Computed values

HZO (Pc, no. 7), pair made of an Al-for-Zr substitution and a W-for-Hf substitution, polar orthorhombic phase, Hf and Zr in alternate (001) planes, charge +2, spin 1/2, about C1 symmetry, nucleus: Zr with 7 O at 2.06 to 2.30 Å, 3.64 Å from the atom with the most spin by DFT-HSE06 -> quadrupole interaction constant eQV_zz/h for zirconium-91 -17.7 MHz, ηQ 0.81, Voronoi atomic spin population ρ -0.001 electrons, PAW-sphere s spin population of the atom -0.001 electrons, Nd↑ − Nd↓ in the atom's PAW sphere -0.001 electrons
baddeleyite (zirconia), pair made of a Ge-for-Zr substitution and an Y-for-Zr substitution, charge 0, spin 1/2, about C1 symmetry, nucleus: Zr with 7 O at 2.02 to 2.36 Å, 2.12 Å from the atom with the most spin by DFT-HSE06 (remark: a lower, rearranged state exists) -> quadrupole interaction constant eQV_zz/h for zirconium-91 -40.6 MHz, ηQ 0.62, Voronoi atomic spin population ρ -0.019 electrons, PAW-sphere s spin population of the atom -0.003 electrons, spin-up minus spin-down p occupation in the atom's PAW sphere -0.001 electrons, Nd↑ − Nd↓ in the atom's PAW sphere -0.014 electrons